Computed values

trigonal MoRuIrO6 (P3m1) ((0001) plane strained biaxially by +0.5%) was studied in PBEsol+U, where its density of states within about 0.2 eV of the Fermi energy equals 0.254 states/eV per atom, its degree of spin polarisation around EF equals 3.42 % and its highest spin moment of any atom equals 1.885 Bohr magnetons.
Within rVV10, triclinic Pt2Se2ClF3 (P1) is found to have a GH of 14.51 GPa, an isotropic Young's modulus in the Voigt–Reuss–Hill (VRH) scheme of 36.99 GPa and a νH of 0.275.
Within DFT (PBEsol), CdSiN2 (I-42d) (-2.4% biaxial strain in the (001) plane) (remark: without LO-TO splitting) is found to have a maximum zone-center phonon frequency (no LO-TO splitting) of 913 cm^-1.
monoclinic Cu3AgIn (Cm) (P = 10 GPa) was studied in PET-OMAD-S (machine-learned potential) (remark: doubtful: it relaxed to a cell whose proportions differ from the given one's by over 8%; without LO-TO splitting), where its maximum zone-center phonon frequency (no LO-TO splitting) equals 227 cm^-1.
Within r2SCAN meta-GGA, LaTaO4 (Cmc21) (-1.2% biaxial strain in the (010) plane) is found to have a total energy per atom referenced to zero strain of 4.906 meV per atom and a half-trace of the in-plane stress tensor (compression negative) of -4.877 GPa.
Within DFT-LDA, rhombohedral Ba2NiZn (R3m) is found to have an atomic volume of 31.6 Å3/atom.
Within HSE06 hybrid DFT, orthorhombic InAl4SbAs4 (Imm2) is found to have a calculated VBM–CBM gap of 1.62 eV.
Ga2STe2 (Imm2) (at 2 GPa) was studied in DFT (PBEsol) (remark: doubtful), where its static dielectric constant ε0 equals 13.9.
tetragonal MoIr (P4/mmm) was studied in HISS, where its lowest optical phonon frequency at Γ (imaginary shown as negative) equals 145.2 cm^-1.
Within LDA (VWN), tetragonal YZrIr2Al (I-4m2) is found to have a density of states within about 0.2 eV of the Fermi energy of 0.753 states/eV per atom.
BeZn3Se3Te (R3m) was studied in r2SCAN meta-GGA, where its lowest optical phonon frequency at Γ (imaginary shown as negative) equals 42.19 cm^-1, its average electronic part of the relative permittivity equals 6.590 and its static refractive index n(0) averaged over directions equals 2.567.
orthorhombic ScCoNi2B2 (Cccm) was studied in r2SCAN meta-GGA, where its density of states within about 0.4 eV of the Fermi energy equals 0.410 states/eV per atom and its highest phonon frequency at q = 0 for the cell used in the calculation equals 717.8 cm^-1.
Within RPA@r²SCAN, tetragonal TiNiAg (I4mm) is found to have an E_form of -0.15 eV/atom.
orthorhombic LaMn2Ge2N (Cmmm) ((001) plane strained biaxially by +2%) was studied in HSE03, where its density of states within about 0.4 eV of the Fermi energy equals 0.414 states/eV per atom, its highest spin moment of any atom equals 3.877 Bohr magnetons, its total energy per atom referenced to zero strain equals 6.835 meV per atom and its half-trace of the in-plane stress tensor (compression negative) equals 3.065 GPa.
Within SCAN0, Ti3N4 (R-3m) is found to have a calculated VBM–CBM gap of 1.48 eV. When Ti3N4 (phase not stated) is measured, the optical gap is 0.93 eV.
Within PET-OMat-S (machine-learned potential), half-Heusler TaFeSb (F-43m) (+0.8% biaxial strain in the (111) plane) is found to have an atomic volume of 17.7 Å3/atom.